Computed values

Ag₂SbAsSe₂ (Pmn2₁, orthorhombic) by PBEsol -> reflectance at 589 nm 38.70 %, extinction coefficient at 589 nm 1.618, refractive index at 193 nm 1.821, extinction coefficient at 193 nm 1.944